DFT results

[DFT-LDA] 6H-ZnS, initial symmetry P63mc, configuration 2 (remark: doubtful: it includes the strain energy of another functional's geometry): energy relative to the P63mc (form 1) phase = -0.16 meV per atom
[DFT (PBEsol)] 3C-SiC: energy relative to the P63mc (form 1) phase = 0.92 meV per atom
[r2SCAN+D3(BJ)] wurtzite HgS (space group P6₃mc, No. 186), B4-type starting model: energy relative to the P63mc (form 1) phase = 0.53 meV per atom
[SevenNet-l3i5 (machine-learned potential)] ZnTe (space group P6₃mc, No. 186), initial symmetry P63mc, configuration 2: energy relative to the P63mc (form 1) phase = 2.63 meV per atom